Calculated properties

Q: What does rev-vdW-DF2 give for an adlayer of OH on Ir(111) (1.03 nm² cell) (remark: a forced packing, past saturation)?
A: The work function Φ at 16.5 nm⁻² is 5.92 eV and the mean Bader partial charge summed over each adsorbate, at 16.5 adsorbates per square nanometer is -0.34 e.

Task: estimate the one-shot HSE06 on r²SCAN+rVV10 orbitals and geometries result for a polar o-phase (Pca21) HfO2 (101) film with 8 layers of metal ions and vacuum on both sides (polarization along c, HF adsorbed on both sides, 3 per side per 36 Å² surface cell) (remark: not checked against measurements; it may have no barrier to the lower form; sensitive to the arrangement of H; only metastable; the k-mesh can miss a band edge).
Answer: χ (bulk CBM, P⁺ surface) 1.14 eV and electron affinity of the P− face measured from the bulk E_C 3.20 eV